Computed values

Cd₂Zn₃STe₄ [R3m]; HISS; average electron effective mass: 0.17 m_e